AgBO₂ (Cc) was studied in r2SCAN, where its net moment equals 0.00 μB/atom. Within r²SCAN+rVV10, MgSnP2 (I-42d) is found to have a bulk modulus of 64 GPa. Within G0W0@r²SCAN (with r²SCAN's spin-orbit coupling added), defect chalcopyrite ZnGa₂Se₄ (I4̄) is found to have a calculated least direct gap by G0W0 with spin-orbit coupling of 2.77 eV and a calculated excess of the least direct gap over the band gap by G0W0 with spin-orbit coupling of 0.00 eV. Within HSE06, SrInF₅ (C2/c) is found to have a calculated band gap of 6.85 eV.